Calculated properties

| crystal | case | theory | remark | rising-edge energy at 0.25 Mb in the O K-edge absorption spectrum [eV] | E_centroid (O K-edge XAS, 528–548 eV) [eV] | energy of the 1st of 3 peaks in the oxygen K-edge X-ray absorption spectrum [eV] | E_peak (O K-edge XAS, 2nd of 3 peaks) [eV] | E_peak (O K-edge absorption, peak 3 of 3) [eV] |
|---|---|---|---|---|---|---|---|---|
| amorphous InGaZnO4 | O atom (neighbours Ga at 1.90 Å (which has 4 O), In at 2.13 Å (5 O), In at 2.14 Å (5 O); 2.67 Å from the defect) at an O vacancy (charge 0; the missing O was bonded to 1 In, 1 Ga and 1 Zn; nearest metals In at 1.8 Å, Zn at 1.9 Å, Ga at 2.3 Å, In at 2.9 Å and In at 3.5 Å), broadened by 1 eV, energy scale aligned to the experimental peak of ZnO | LAK with a full core hole on r2SCAN geometries | such values missed their lab check; a learned potential made the glass | 531.47 | 538.53 | 532.7 | 536.5 | 542.9 |